Computed values

Formula & Symmetry & Case & Theory & Remark & Result \\
\hline
Si2N2O with an amorphous structure & - & reaction Si-O + NH3 → Si-NH2 + H-O of one molecule with one Si-O bond, at one 1.64 Å bond picked as typical, with the attacked Si bonded to 1 O and 3 N, and the leaving O to 2 Si at an angle of 114° to the bond, in the product & r²SCAN+rVV10 & a learned potential made the glass; other bonds change too; the attacked bond doesn't fully break & attacked-Si Bader charge 3.12 e; Bader charge of the leaving oxygen -1.56 e; q_Bader(N of the molecule) -1.66 e; QTAIM charge of the transferred H atom 0.68 e \\
gold (Au) & Fm-3m, cubic & H_i, in the lowest form on its migration path & PBEsol & this method missed its lab check & principal value of the isotropic elastic dipole tensor, P (positive = expansive) 4.7 eV \\
an interstitial N2 molecule in amorphous In-Ga-Zn oxide (In:Ga:Zn = 1:1:2) & - & at a site beside a void where it rests at charge 0 as an N2 molecule, with N bonded to no metal, and N bonded to Zn at 2.31 Å, Fermi level at the conduction band minimum, against N2 gas & HSE06 (relaxed in HSE06) & a learned potential made the glass; not checked against measurements; without dispersion; one site in one model & E^f (q = 0) 0.87 eV \\
decomposition of surface-bound MoF2 to surface-bound MoF and F on Mo(110) with 6.2 coadsorbed O atoms per nm² & - & 1.12 nm² cell & harmonic transition-state theory on rev-vdW-DF2 & this method missed its lab check on clean surfaces' barriers; the layer rearranges into a higher form than its reference, and a lower one may exist & log10(kf/s⁻¹) at 200 °C 7.9; log10(kf/s⁻¹) at 300 °C 8.9; log10(kf/s⁻¹) at 400 °C 9.5; log10 of the reverse reaction rate per site in s⁻¹ at unit coverages and 300 °C 8.8 \\
monoanion [B(H3SiO4)(OH)3]⁻ in water solution & - & tetrahedral, singlet, ligand bound by 1 O, protonated at O ×3; ligand, in any protonation state: silicate & ωB97M-V/SMD//B3LYP-D4 with no outer waters & - & WBI(B–O_ligand) 0.73; B–OH Wiberg bond index (min) 0.73; largest Wiberg index between boron and any coordinated OH⁻ 0.81 \\
amorphous InGaZnO4 generated with a cooling rate of 270 K/ps & - & Ga atom (bonded to 4 O; 3.52 Å from the defect) at an O vacancy holding one H (charge -1; as H on metal; the missing O was bonded to 1 In, 1 Ga and 2 Zn; nearest metals Zn at 1.7 Å, Zn at 1.8 Å, Ga at 1.8 Å, In at 2.6 Å and Zn at 3.3 Å) & r2SCAN & not checked against measurements; a learned potential made the glass; it may ionize in a larger cell; metals trap two of the electrons, and in HSE06 such forms are almost never as stable as charge +1; without the cell's charged background, about 0.2 eV higher per unit of positive charge; with the core hole its sign may differ & initial-state Ga 1s core-level binding energy shift relative to the Ga average in the defect-free film 0.00 eV; initial-state Ga 1s core-level binding energy shift relative to the same atom in the defect-free structure 0.08 eV \\
Si3Ge (space group P-4m2) with 4.17% of the Si atoms replaced by In (1.5×10²¹ cm⁻³) & - & ordered alloy, periodic array of neutral dopants, site beside 2 Si and 2 Ge, at the undoped r2SCAN lattice, site symmetry mm2, no spin-orbit coupling & TASK on r²SCAN geometries & not checked against measurements; another form is close in energy, and other methods may prefer it & fraction of spectral weight remaining in the unfolded band at the Fermi surface (FS) 66 %; site-projected band weight on In (Fermi surface) 11 %; percentage contribution of the replaced atom to the undoped band at the Fermi level 2.8 % \\
wurtzite-structure GaN with 4.17% of its cation sites occupied by B & - & (0001) film at -3% biaxial strain, one quasi-random Ga46B2N48 cell & PBEsol & not checked against measurements & longitudinal acoustic velocity along c (open circuit) 8.48 km s⁻¹ \\
gas-phase ion-pair formation e⁻ + InMe2(vinyl) → InMe2⁺ + C2H3⁻ + e⁻ & - & - & PBE0-D3(BJ)//ωB97X-D3(BJ) & not checked against measurements & thermochemical threshold at 0 K 8.23 eV \\
dissociative attachment process e + GeHFCl2 → H + GeFCl2⁻ in the gas phase & - & - & r²SCAN-D4//ωB97X-D3(BJ) & not checked against measurements & thermochemical threshold at 0 K -0.45 eV \\
the aqueous oxidation of the Ge-Si bond of GeH2(SiH3)-SiH3 (a cluster model of SiGe) by H2O2 with NH3 & - & 3 further explicit waters, etchant at 1 mol/L, its parts already together, multistep oxidation & LC-ωPBE-D3(BJ)/SMD//B3LYP-D4 & this method missed its lab check & ΔG of the reactant complex vs. separated reactants (25 °C) 27.9 kJ mol⁻¹; Gibbs energy of activation Δ‡G for TS1 measured from the isolated reactants (formation of the Si-O bond, 25 °C) 60.3 kJ mol⁻¹; ΔG(IM1) vs. separated reactants (bond intact, 25 °C) 55.3 kJ mol⁻¹; ΔG‡(TS2) with respect to the separated reactants for Ge–Si bond scission at 25 °C 100.1 kJ mol⁻¹; Gibbs free energy of the second intermediate (bond cleaved, nothing in its place) relative to the separated reactants at 25 °C 74.8 kJ mol⁻¹; ΔG(separated reactants → product complex) at 25 °C -385.5 kJ mol⁻¹ \\
Mn atom adsorbed on free-standing graphene containing a divacancy with 4 N-for-C substitutions around its edge & - & - & rev-vdW-DF2 on r²SCAN+rVV10 geometries & the same calculation in r2SCAN+rVV10 missed its lab check & binding strength at the deepest site, measured from the isolated atom (positive if bound) 6.65 eV; energy change from an adatom on the pristine sheet to the most stable site -6.46 eV \\
amorphous Si3N4 with 4.3 NH2 and 4.3 NH per nm² & - & FC6H4NH2 adsorbed, 1.16 nm² cell & transition-state theory on optB88-vdW//r²SCAN+rVV10 & not checked against measurements; one patch of a glass that a learned potential made; the reference surface relaxed to a lower form; the slab has a lower form & Arrhenius activation energy Ea,des for desorption of the intact molecule, T = 250 °C 0.90 eV; log10[k_des,mol (s⁻¹)] at 150 °C 6.8; log10[k_des,mol (s⁻¹)] at 250 °C 8.9; log10[k_des,mol (s⁻¹)] at 350 °C 10.3; log10[k_des,mol (s⁻¹)] at 450 °C 11.3 \\
an O vacancy near the interface of amorphous ZrO2 on amorphous SiO2 & - & 0.3 Å into the amorphous ZrO2 from interface 1, at a site bonded to 1 Si + 1 Zr & HSE06 & one site in one model; a lower structure may be missing; this method missed its lab check; includes rebonding & configuration coordinate displacement ΔQ for the +2/0 transition 13.4 amu^½ Å \\
the gas-phase dissociative electron attachment e⁻ + GeMeF2 → GeMeF⁻ + F & - & - & B2GP-PLYP-D3(BJ)//ωB97X-D3(BJ) & not checked against measurements & thermochemical threshold at 0 K 3.27 eV \\
amorphous In-Ga-O with In:Ga = 1:2 & - & Ga atom (bonded to 4 O at 1.79 to 1.93 Å), defect-free, quenched sample 2 & r²SCAN with semicore states & such values missed their lab check; a learned potential made the glass & nuclear quadrupole coupling constant C_Q of ⁷¹Ga 25.9 MHz \\
TiO2/ZrO2 superlattice (anatase structure, (001) orientation) & - & 2 and 2 cation planes in turn, stress-free, space group P21/m, the ideal anatase cell's axes a ≤ b & r²SCAN+rVV10 & not checked against measurements & lattice parameter along the a axis 3.844 Å; b-axis lattice constant 3.916 Å; c-axis length 10.136 Å; cell volume per formula unit 38.08 Å^3; maximum absolute deviation of the lattice angles α, β, γ from 90° 3.4 deg \\
gaseous WH3 & - & name: tungsten trihydride & ωB97X-D3(BJ) & - & net Hirshfeld charge on the W atom 0.37 e; Hirshfeld charge q(H) per atom -0.12 e; Hirshfeld atomic spin population of tungsten 2.92; Hirshfeld spin population ρ_spin of each H 0.03 \\
amorphous In-Ga-Zn oxide (In:Ga:Zn = 3:1:1) & - & O atom (bonded to 1 In, 1 Ga and 2 Zn; 2.74 Å from the defect) at interstitial H (charge -1; as H on metal; nearest metals In at 1.9 Å, In at 1.9 Å, Ga at 2.7 Å, Zn at 3.0 Å and Zn at 3.0 Å) & r2SCAN & such values missed their lab check; a learned potential made the glass; usually not the lowest form at this charge; includes a lasting rearrangement of the glass & electric quadrupole coupling constant C_Q of the O-17 nucleus -2.35 MHz; quadrupolar asymmetry parameter ηQ 0.74 \\
RuAl(110) (clean surface) & - & C atom (in C6H15O3Si; bonded to 3 H and C; one of 3 alike) of reacted Si(OEt)4 (split into C6H15O3Si (on Al and Ru) and C2H5O (on Al and Ru)), coverage 1.00 per nm² & r²SCAN ΔSCF on r²SCAN+rVV10 geometries & its lab check passed, but had no case like this; other products may be lower & C 1s core-level binding energy relative to EF (calibrated against one experimental peak) 284.97 eV \\
O in place of N at the 180° domain wall on (10-10) in wurtzite AlN & - & the zigzag inversion boundary IDB*, at -2% biaxial strain across the polar axis, charge +1, one defect per 92 Å² of wall & r²SCAN on r²SCAN+rVV10 geometries & not checked against measurements; uncorrected for its images' field, which can attract the wall & defect–domain-wall binding energy (positive = attractive) 0.155 eV; abs(ΔE) between the two domains 0.000 eV \\
gaseous HNsBu2 & - & name: di-sec-butylamine & ωB97X-D3(BJ) & - & zero-point vibrational energy (ZPVE) 7.189 eV \\
hydroxylated monoclinic ZrO2(-111), with 4.5 bridging OH per nm² & - & tetrakis(dimethylamido)hafnium adsorbed on a full inhibitor layer of ethanol (bound by EtOH + OH* → C2H5O* + H2O; 4.5 per nm²), less one molecule per cell,, 1.33 nm² cell & optB88-vdW//r²SCAN+rVV10 & not checked against measurements; includes a rearrangement of the surface & ΔE_ads for the molecularly adsorbed state (negative = stable) -1.19 eV \\
non-crystalline In–Ga–Zn oxide with [In]:[Ga]:[Zn] = 3:1:2 & - & O atom (bonded to 3 In and 1 Zn; 3.91 Å from the defect) at interstitial H (charge -1; as H on metal; nearest metals Zn at 1.8 Å, In at 1.8 Å, Ga at 2.3 Å, Zn at 2.6 Å and In at 3.5 Å) & HSE06 on r²SCAN geometries & such values missed their lab check; a learned potential made the glass; usually not the lowest form at this charge & electric quadrupole coupling constant C_Q of the O-17 nucleus 2.96 MHz \\
third intermediate in the aqueous cleavage of the Si-N bond of SiF3-NHSiH3 (a cluster model of silicon nitride) by HF with H3PO4 & - & 3 further explicit waters, etchant at 1 mol/L, its parts already together, associative path; at this point: adduct & B3LYP-D4/C-PCM & - & Si–N(leaving group) distance 1.945 Å; length of the new Si-O bond 1.842 Å; angle of the new bond relative to the bond to the leaving group 88 deg \\
dissociative electron ionisation of an isolated Mo(CO)5(PH3) molecule into Mo(CO)5⁺, neutral PH3 and 2 outgoing electrons & - & - & r²SCAN-D4//ωB97X-D3(BJ) & not checked against measurements & thermochemical threshold at 0 K 9.88 eV \\
CH3N(CH)CH2CN(CH3)CH3 + O → CH3N(C)CH2CN(CH3)CH3 + OH reaction with all species adsorbed on Ni(111) & - & - & harmonic transition-state theory on rev-vdW-DF2 & this method missed its lab check on barriers; a lower path, on which other bonds change too, may exist & 200 °C forward rate constant per site at unit coverages, log10(k/s⁻¹) 3.3; 300 °C forward rate constant per site at unit coverages, log10(k/s⁻¹) 5.1; 400 °C forward rate constant per site at unit coverages, log10(k/s⁻¹) 6.4; log10 of the reverse reaction rate per site in s⁻¹ at unit coverages and 300 °C 1.8 \\
gaseous FeF2(CO)3⁻ & - & doublet, anion of: tricarbonyldifluoroiron & ωB97X-D3(BJ) & a ground state's spin is unsure & Fe(center)–F(ligand) distance 1.902 Å; length of the shortest bond between central Fe and ligand C 1.786 Å; max. central atom-ligand distance d(Fe-C) 1.881 Å; smallest carbon–iron–carbon angle 95 deg; widest C–Fe–C angle 98 deg; narrowest C–Fe–F angle 86 deg \\
Y substituting for Hf paired with an O vacancy at the 180° domain wall on (100) in polar orthorhombic (Pca2₁) HfO2 & - & with the tetragonal pattern reversed and the polar layers in register, charge +1, defect at (0, 0, 0) and (0.25, -0.25, -0.25) of the non-polar parent's cell, 3-fold O site, one defect per 51 Å² of wall & HSE06 on r²SCAN+rVV10 geometries & not checked against measurements; the defect changes its form as the wall passes; a layer can be half reversed, so the wall's places are only nominal; the wall slides freely from some places; the wall is held partway through a step, so it depends on the defects' spacing; uncorrected for its images' field, which can attract the wall & defect–domain-wall binding energy (positive = attractive) 1.052 eV \\
clean NiSi(010) slab (Miller indices referred to the Pnma cell with b shortest) & - & reacted ZnEt2 (split into C2H5Zn (on Ni and Si) and C2H5 (on Si)), coverage 0.44 per nm² & r²SCAN on r²SCAN+rVV10 geometries & the thin slab distorts; the surface is metastable, as it has a lower form; other products may be lower & Φ_(surface+adsorbate) 4.50 eV \\
an isolated pair of neutral P and Cd atoms & - & lowest electronic state found, relative to the separate atoms & scalar-relativistic PBE0 & not checked against measurements & E_int at R = 0.6 Å 772.4 eV; E_int at R = 0.7 Å 474.9 eV; E_int at R = 0.8 Å 289.8 eV; E_int at R = 0.9 Å 176.4 eV; E_int at R = 1 Å 109.9 eV; E_int at R = 1.1 Å 70.18 eV \\
an N dangling bond (backed by two Si) near the interface of Si3N4 on the polar faces of Al0.25Ga0.75N & - & 1.8 Å into the amorphous Si3N4 from interface 2, the N face, (000-1), of Al0.25Ga0.75N against Si3N4, total charge 0, reaction: among the atoms of N• + H2, a step that breaks N-H and N-H and forms N-Si, N-H and Si-H & r²SCAN+rVV10 & one path at one site in one model; not checked against measurements & relative energy of the initial state (zero: separated neutral dangling bond and H2 gas molecule) -2.12 eV; reaction energy from isolated reactants to isolated products -0.04 eV \\